First-principles data

r²SCAN run on Co6ZnGaSn4 [P6/mmm] finished: near-Fermi-level density of states (DOS, window half-width ≈ 0.4 eV) = 0.563 states/eV per atom, electron spin polarization in an energy window around EF = -43.87 %, largest single-site spin moment (m_max) = 1.602 μ_B
DFT-LDA run on cubic ReO3 [Pm-3m] finished: near-Fermi-level density of states (DOS, window half-width ≈ 0.4 eV) = 0.205 states/eV per atom
HSE run on ZrTa2AlC2 [P63/mmc] finished: near-Fermi-level density of states (DOS, window half-width ≈ 0.4 eV) = 0.232 states/eV per atom
GGA-PBEsol run on tetragonal Ge₁₃C [#119], -2% biaxial strain in the (001) plane finished: near-Fermi-level density of states (DOS, window half-width ≈ 0.4 eV) = 0.104 states/eV per atom, elastic strain energy = 7.382 meV atom⁻¹, average in-plane normal stress (+ tensile, − compressive) = -2.909 GPa